1. As4SO7 in P-1: r2SCAN+D4 (remark: doubtful: it includes the strain energy of another functional's geometry) E_f -1.11 eV/atom